Calculated properties

Cu (Fm-3m), free-standing 0.76 nm thick (110) film, 6 atomic layers, with 5.5 O atoms/nm² adsorbed in an ordered layer on the top face, 300 K, current along [1-10]
functional: PBEsol on rescaled r2SCAN geometries
remark: not checked against measurements
ballistic conductance per width (Fermi level shifted by -0.2 eV): 5.39 G₀/nm
ballistic conductance per width (Fermi level shifted by -0.1 eV): 7.08 G₀/nm
ballistic conductance per width (Fermi level shifted by +0.1 eV): 6.48 G₀/nm
ballistic conductance per width (Fermi level shifted by +0.2 eV): 6.64 G₀/nm

rhodium aluminide (Pm-3m), free-standing (111) slab, 3.01 nm thick,, 35 atomic layers, Al-terminated on both sides, T = 300 K, transport along [10-1]
functional: RPBE on rescaled r2SCAN geometries
remark: not checked against measurements
ballistic conductance per width: 14.6 G₀/nm
ballistic conductance per cross-sectional area: 0.371 ×10¹⁵ S/m²
ratio to the bulk's ballistic conductance per area: 0.883
ratio to the bulk's conductivity (at the same constant relaxation time): 0.675